Computed values

At the r²SCAN level, Li18Th9As16Se2 (C2/m) (middle pair) shows a d$_{min}$(Se–Se) of 6.068 Å.
According to optB88-vdW, neutral Ge$_{Si}$ (next to 2 Ge and 2 Si) in ordered Si$_{0.5}$Ge$_{0.25}$Sn$_{0.25}$ (I2$_{1}$2$_{1}$2$_{1}$) (32-atom simulation cell) has a computed widest band gap in the vicinity of the Fermi level of 0.248 eV and a computed gap between the highest occupied and lowest unoccupied levels of 0.248 eV.
At the PBEsol level, In1 S1 Ti2(11$\bar{2}$0) (R3m) (film thickness 6.7 Å) shows a surface energy of 1.4 J m-2.
At the PBEsol+SOC level, Ge$_{Tl}$ in F6 Ga1 Tl1 (R$\bar{3}$) (site fraction 1/4) (remark: doubtful) shows a total magnetization of the cell of 0.162 Bohr magnetons and a maximum site-projected spin moment of 0.025 Bohr magnetons.
At the MACE-MPA-0 (machine-learned potential) level, the (100) surface of stishovite (SiO2) (P42/mnm) (6.3 Å film) shows a surface energy of 1.0 J m-2. Experimentally, SiO2 (phase not stated) has a mean surface energy of 0.287 J/m².
According to PBEsol, Ag1 Sr4(010) (Fdd2) (film thickness 7.5 Å) has a ⟨d$_{NN}$⟩ of 3.160 Å, a film thickness measured between the outermost atomic centers of 6.662 Å and a separation of the closest pair of atoms of 3.136 Å.
According to WC, Au$_{Pt}$ (site 3 of 3) in Nb1 Pt5 V4 (P4/mmm) (20% Au-doped) has a D(E) averaged from about 0.4 eV below to about 0.4 eV above E$_{F}$ of 0.913 states/eV per atom.
At the LDA level, ordered CdS$_{0.75}$Te$_{0.25}$ (P$\bar{4}$m2) shows a computed widest band gap in the vicinity of the Fermi level of 0.292 eV and a computed gap between the highest occupied and lowest unoccupied levels of 0.292 eV.
According to PBEsol, Ge3 Pb1 (I$\bar{4}$2d) has a D(E) averaged from about 0.4 eV below to about 0.4 eV above E$_{F}$ of 0.113 states/eV per atom.
At the r²SCAN level, neutral He$_{i}$ in Al6 Cd4 O12 S1 (I$\bar{4}$3m) (46-atom simulation cell) shows a max. displacement of host atoms of 0.095 Å.
According to PET-OMat-S (machine-learned potential), ordered Cs$_{0.25}$Rb$_{0.25}$K$_{0.5}$NaSe (I4mm) has a cell volume per atom of 32 Å3/atom.
At the TM level, neutral V$_{Co}$ in Al1 Be4 Co1 (F$\bar{4}$3m) (48-atom simulation cell) (remark: doubtful: the moment doesn't fit the electron count, so bands are partly filled on this k-mesh) shows a total magnetization of the cell of 0.555 Bohr magnetons and a maximum site-projected spin moment of 0.076 Bohr magnetons.
According to HSE06, Au3 Cu1 In1(100) (Pmmn) (film thickness 8.3 Å) has a computed energy band gap of 0.0 eV.
According to GAM, Br1 Ca1 I2 Rb1(010) (P2$_{1}$/m) (film thickness 6.9 Å) (remark: doubtful: it includes the strain energy of another functional's geometry) has a surface energy of 0.2 J m-2.
At the PBEsol level, Pt7Ni4 (P-1) shows a cell volume per atom of 14 Å3/atom.
According to r2SCAN+D3(BJ)-ATM, a neutral Pd-on-Si antisite (5-fold site) in ZrPd2Si2 (Cmc21) (30-atom cell) has a D(E) averaged from about 0.4 eV below to about 0.4 eV above E$_{F}$ of 0.443 states/eV per atom.
At the PBEsol level, Cl1 F7 H4 Na4 (Cm) shows a heat of formation of -2.1 eV/atom.
At the r²SCAN level, Ag3 Pt1 Sr12 (R$\bar{3}$) shows a heat of formation of -0.2 eV/atom.
At the r²SCAN level, Fe1 Mn1 Ni4 Pd2 (Pmm2) shows a D(E) averaged from about 0.4 eV below to about 0.4 eV above E$_{F}$ of 0.535 states/eV per atom, a spin polarization ratio near the Fermi energy of -48.33 % and a maximum site-projected spin moment of 3.789 Bohr magnetons.
According to r²SCAN, a 2D form of Nb1 S8 Sn3 (C2/m) (1 monolayer) (remark: doubtful) has a vacuum work function of 5.8 eV.
At the optB88-vdW level, Pt substituting for V in scheelite-type ScVO4 (I41/a) (1 in 4) (remark: doubtful: it includes the strain energy of another functional's geometry) shows an energy of substitution of 8.5 eV.
At the BEEF-vdW level, Ge2 Ir1 Pt1(001) (P2$_{1}$/m) (film thickness 6.2 Å) shows a computed energy band gap of 0.0 eV.
According to rVV10, PdPtIn2 (P4/mmm) has a cell volume per atom of 19 Å3/atom.
According to optPBE-vdW, Mo substituting for Ti in Ti2InAl (P4/mmm) (1 in 16) (remark: doubtful: it includes the strain energy of another functional's geometry) has an energy of substitution of 0.7 eV.